Calculated properties

crystal  case  theory  remark  O 1s XPS binding energy shift vs. the mean over O atoms in the defect-free film [eV]
low-density amorphous InGaZnO4 (5.24 g/cm³)  O atom (neighbours Ga at 1.86 Å (which has 4 O), In at 2.19 Å (5 O), In at 2.33 Å (5 O), In at 2.36 Å (5 O)), sample 5, generated by quenching, no defect introduced  r2SCAN ΔSCF  not checked against measurements; a learned potential made the glass  -0.09
amorphous In-Zn oxide (In:Zn = 2:1)  O atom (neighbours Zn at 2.00 Å (which has 4 O), Zn at 2.02 Å (5 O), In at 2.11 Å (6 O), In at 2.19 Å (6 O)), defect-free, quenched sample 1  LAK ΔSCF on r2SCAN geometries  not checked against measurements; a learned potential made the glass  -0.14